Crystal; Symmetry; System; Theory; Instantaneous local magnetic moment along one axis from DMFT on the frontier bands [μ_B]
SrV4O9; #85; -; r2SCAN+DMFT on the frontier bands at 600 K; 1
Mg4VO5; #166; bands: r2scan, kelvin: 600; r2SCAN+DMFT on the frontier bands at 600 K; 2.97
pyrochlore Lu2V2O7; -; -; r2SCAN+DMFT on the frontier bands at 600 K; 1
Ge2VO6; #15; -; r2SCAN+DMFT on the frontier bands at 600 K; 1
Mg2RuO4; #91; bands: r2scan, kelvin: 600; r2SCAN+DMFT on the frontier bands at 600 K; 1.99
Ge2MoO6; C2/c; -; r2SCAN+DMFT on the frontier bands at 600 K; 2
MgV2O5; #63; bands: r2scan, kelvin: 600; r2SCAN+DMFT on the frontier bands at 600 K; 1
ScCrO3; #62; -; r2SCAN+DMFT on the frontier bands at 600 K; 2.99